crystal  symmetry  case  method  remark  result
bixbyite In2O3  Ia-3  C on O's site next to Ti on In's site, charge +2, spin 1/2, on the In site with 6 O at a mean 2.19 Å, about C1 symmetry, nucleus: C with 1 O at 1.37 Å, 1 Ti at 1.99 Å and 2 In at 2.40 to 2.46 Å, part of the defect and with the most spin  r²SCAN on HSE06 geometries  in a test radical the isotropic part was over 25% off the all-electron value  isotropic ¹³C hyperfine coupling constant 93.3 MHz; dipolar ¹³C hyperfine coupling constant T (A∥ = a_iso + 2T) 50.1 MHz
non-crystalline HfO2 carrying 6.7 OH per nm² of surface  -  surface O atom (bonded to 3 Hf; 3.9 Å below the adsorbate-free surface's top heavy atom) beside reacted SiH3Cl (split into SiH3 (on O) and Cl (on Hf)), surface concentration Γ = 0.84 nm⁻²  r²SCAN+rVV10  one small patch, and a learned potential made the glass; other products may be lower  d_min(O–Hf) 2.00 angstrom; length of the longest oxygen–hafnium bond 2.15 angstrom
intermetallic PtAl2  Fm-3m  interstitial S (S_i) diffusion, stable configuration: substitutional S on the Pt sublattice plus the ejected Pt atom  r²SCAN + harmonic transition-state theory  not checked against measurements; the lowest interstitial has a host atom off its site, which may take a high barrier to reach; in the undisturbed crystal it would dissolve less, bind to vacancies much more strongly and perhaps move faster  log10 of the diffusion coefficient in m²/s at 100 °C -37.9; log10 of the diffusion coefficient in m²/s at 400 °C -24.2; log10 of the diffusion coefficient in m²/s at 800 °C -17.8; activation energy for diffusion from the Arrhenius slope at 400 °C 2.27 eV; log₁₀[D₀/(m² s⁻¹)] at 400 °C -7.2
bare Mo(110)  -  surface Mo atom (bonded to 10 Mo, and to C and Ru of the adsorbate; level with the adsorbate-free surface's top heavy atom) beside intact adsorbed (2,4-dimethylpentadienyl)(ethylcyclopentadienyl)ruthenium, coverage 0.89 per nm²  RPBE ΔSCF on r²SCAN+rVV10 geometries  its lab check passed, but had no case like this; partly dissociated, with a bond stretched by over 18%  Mo 3d5/2 core-level binding energy (CLBE, Fermi-level reference, aligned to one measured peak) 227.79 eV; ΔE_B(Mo 3d5/2) relative to the substrate line -0.11 eV